Calculations on Mg₅CdS₆ (space group C2/m) with HSE yield a computed bandgap energy of 3.07 eV. With r²SCAN+rVV10, we obtain for Zn₃Al(Br₃)(OH)₈ (space group P1̄) a computed bandgap energy of 1.47 eV.